[r2SCAN+U] NiTl₂Li₂F₆ (space group R-3m, #166): electron density-of-states effective mass = 1.6 m₀, Nc at 300 K = 4.9e+19 per cm³, energy offset of the next same-spin conduction band = 0.59 eV, mh = 5.2 m₀, hole DOS effective mass = 13 m₀, NV (300 K) = 1.1e+21 per cm³
[r2SCAN+rVV10] Zn₂TeSe (space group I-42d, #122): electron density-of-states effective mass = 0.12 m₀, Nc at 300 K = 1e+18 per cm³, energy separation to the next conduction band = 0.97 eV, mh = 0.59 m₀, hole DOS effective mass = 0.86 m₀, NV (300 K) = 2e+19 per cm³
[r2SCAN+U] Mn2CrNpO8 (space group Cmm2): electron density-of-states effective mass = 17 m₀, Nc at 300 K = 1.7e+21 per cm³, energy offset of the next same-spin conduction band = 0.10 eV, mh = 4.0 m₀, hole DOS effective mass = 7.7 m₀, NV (300 K) = 5.4e+20 per cm³
[r2SCAN+U+rVV10] RbTl2CrCl6 (space group P21/c): electron density-of-states effective mass = 2.2 m₀, Nc at 300 K = 8.1e+19 per cm³, energy offset of the next same-spin conduction band = 0.00 eV, exchange splitting between the conduction band minima of the two spin channels = 1.18 eV, mh = 4.6 m₀, hole DOS effective mass = 5.7 m₀